First-principles data

rhombohedral TiSi5C6 (#146), neutral C on the Si site (site 1 of 3), pure-element reservoirs, 48-atom supercell; GGA-PBEsol (remark: doubtful: the cell isn't fully relaxed); formation enthalpy: 3.95 eV
hexagonal Cu3Sn (#194), Co substitutional on Sn, 1 of 6 replaced; HSE06; density of electronic states g(E) within roughly 0.4 eV on either side of the Fermi level: 0.230 states/eV per atom; spin polarization near the Fermi level: -1.31 %; net magnetic moment of the simulation cell (spin only): 2.076 Bohr magnetons; highest spin moment of any atom: 2.028 Bohr magnetons
monoclinic ordered Ga0.125Al0.875P0.875As0.125 (#8), Si substitutional on Al (site 5 of 7), dopant: Si, 14.3%; OFR2 (remark: doubtful); calculated width of the largest electronic gap close to EF: 0.921 eV
monoclinic La2Pt3Zn2 (#11), neutral La vacancy (12-fold site), pure-element reservoirs, 28-atom supercell; BEEF-vdW (remark: doubtful: it includes the strain energy of another functional's geometry); formation enthalpy: 2.39 eV
tetragonal Rb2PdH4 (#139); PET-OMAD-S (machine-learned potential); formation energy from the elements: -0.30 eV per atom
LaGa3Al4O12 (Cm); rMS-RPBEl (remark: doubtful: it includes the strain energy of another functional's geometry); formation energy from the elements: -2.39 eV per atom
Ru4Co4Au (I4/mmm); MACE-MPA-0 (machine-learned potential); C44: 137.7 GPa; highest zone-center phonon frequency of the computed cell: 219.6 cm-1; alloy formation enthalpy from the I4/mmm parent compounds Ru4Au5 and Ru4Co5: 27.94 meV atom⁻¹; νH: 0.276; speed of sound (longitudinal, polycrystalline): 5.590 km/s; shear sound speed (polycrystalline): 3.112 km/s
tetragonal TiTa (110) surface (#123), 8.2 Å thick layer; HSE03; work function Φ: 3.48 eV
orthorhombic Sr5Pd2Ag (#69); LDA; density of electronic states g(E) within roughly 0.4 eV on either side of the Fermi level: 0.598 states/eV per atom
rhombohedral MnGa (#166), Re substitutional on Mn (site 1 of 3), 1 of 13 replaced; GGA-PBEsol; density of electronic states g(E) within roughly 0.4 eV on either side of the Fermi level: 0.841 states/eV per atom; spin polarization near the Fermi level: 12.77 %; net magnetic moment of the simulation cell (spin only): 22.44 Bohr magnetons; highest spin moment of any atom: 2.130 Bohr magnetons
tetragonal FeRh3Al2 (101) surface (#123), 5.6 Å thick layer; r²SCAN; surface energy γ: 2.51 J/m^2
orthorhombic TeOF2 (#29), N substitutional on O, dopant: N, 12.5%; rVV10; unit cell dimension a: 5.773 Å; lattice parameter b: 7.787 Å; length of lattice vector c: 5.746 Å; average nearest-neighbor distance at the doped site: 2.025 Å; relative change in volume per atom: -0.263 %
monoclinic ordered In0.75Ga0.25Se (#6), ultrathin sheet, layer count 2; LDA (remark: doubtful); ionisation energy: 5.71 eV
CsLiCdO2 (P-1), (010) surface, 16.9 Å film; r²SCAN+D4; ionisation energy: 3.80 eV
hexagonal Y2NiAs2 (11-20) surface (#194), 6.1 Å thick layer; HSE03; calculated bandgap energy: 0.37 eV
VMoC (Pca21), P substituting for C, 1 in 8; GGA-PBEsol; energy of substitution: 1.42 eV
tetragonal TaAl6 (#139); GGA-PBEsol; K0: 102 GPa
orthorhombic PbN3Br (010) surface (#62), 8.4 Å thick layer; WC (remark: doubtful: it includes the strain energy of another functional's geometry); surface energy γ: 0.19 J/m^2
Rh2ZnSn4 (R-3m), (10-11) surface, 11.1 Å film; GGA-PBEsol (remark: doubtful); density of electronic states g(E) within roughly 0.2 eV on either side of the Fermi level: 0.552 states/eV per atom
monoclinic TiIrAu (#12); r²SCAN+SOC (remark: doubtful: it includes the strain energy of another functional's geometry); formation energy from the elements: -0.60 eV per atom
monoclinic Cs2CaZn2S4 (#12); PBE0; G_VRH: 18.28 GPa; polycrystalline Young's modulus (Hill): 45.63 GPa; νH: 0.248; speed of sound (longitudinal, polycrystalline): 3.757 km/s; shear sound speed (polycrystalline): 2.174 km/s; Debye temperature from elastic wave velocities: 239.6 K
Fe3AlGe, (10-11) slab, thickness ≈ 8 Å, indices referred to the ordered cell, In substituted for the outermost Al; GGA-PBEsol; density of electronic states g(E) within roughly 0.2 eV on either side of the Fermi level: 0.778 states/eV per atom; spin polarization near the Fermi level: -11.73 %; highest spin moment of any atom: 1.900 Bohr magnetons
tetragonal ZrTa2C3 (#139); r²SCAN; formation energy from the elements: -0.84 eV per atom
tetragonal Na2CdSiSe4 (#121), neutral Cu at an interstitial site, pure-element reservoirs, 32-atom supercell; LDA (remark: doubtful: it includes the strain energy of another functional's geometry); formation enthalpy: 1.95 eV